1. rhombohedral Pb$_3$SnSTe$_3$ (space group R3m), -2% [0001] uniaxial strain: HSE06 computed energy gap 0.75 eV
2. monoclinic Ba$_2$AgAuSb$_2$ (space group Pc), +1% [100] uniaxial strain: r2SCAN strain energy per atom 0.522 meV atom⁻¹, stress along the uniaxial loading direction (positive for tension) 0.524 GPa
3. tetragonal Ba$_2$Lu$_2$O$_5$ (space group P4/mmm), (001)-plane biaxial strain: +3%: mTASK computed energy gap 4.26 eV
4. orthorhombic Pb$_4$GeSn$_3$ (space group Cmm2), +2.4% [001] uniaxial strain: r2SCAN frequency of the lowest Γ-point optical mode (negative values denote imaginary frequencies) 13.71 cm-1
5. monoclinic BiSbS$_3$ (space group P2$_1$/m): HSE06 mean first-shell distance at the S site 2.862 Å
6. tetragonal Cr$_4$Ru (space group I4/m), (001)-plane biaxial strain: -2%: revTPSS electronic density of states near the Fermi level (within about 0.2 eV) 1.115 states/eV per atom
7. orthorhombic Hf$_2$SnNbO$_8$ (space group Cmm2): PBEsol frequency of the lowest Γ-point optical mode (negative values denote imaginary frequencies) 93.35 cm-1
8. trigonal InAl$_3$As$_3$Bi (space group P3m1): BEEF-vdW Hill shear modulus 27.51 GPa, modulus of elasticity (Hill average) 69.91 GPa, c$_{11}$ 89.35 GPa, c$_{12}$ 36.28 GPa, c$_{13}$ 23.93 GPa, c$_{33}$ 110.5 GPa
9. orthorhombic Al$_3$AsSb$_2$ (space group Imm2), under 6 GPa: r2SCAN maximum distance from As to its first-shell neighbors 2.440 Å, volumetric strain -7.862 %
10. cubic Ba$_2$HfPtO$_6$ (space group Fm-3m): LDA enthalpy of formation -2.86 eV per atom
11. hexagonal Cu$_6$GaGe (space group P-6m2): SevenNet-0 (machine-learned potential) frequency of the lowest Γ-point optical mode (negative values denote imaginary frequencies) 52.27 cm-1
12. orthorhombic SnGe$_2$SiO$_8$ (space group Immm): HSE06 computed energy gap 4.01 eV
13. tetragonal Ti$_2$Te (space group I4/mmm): HSE06 electronic density of states near the Fermi level (within about 0.2 eV) 0.500 states/eV per atom, mean Fermi velocity ⟨v$_F$⟩ 5.331 10⁵ m/s
14. monoclinic Zr$_3$Se$_4$TeS (space group Cm): HSE06 computed energy gap 0.84 eV
15. Ba2SrCa (space group F-43m): LAK electronic density of states near the Fermi level (within about 0.2 eV) 1.307 states/eV per atom
16. La2Pt2O3N (space group Fmmm): r2SCAN enthalpy of formation -1.67 eV per atom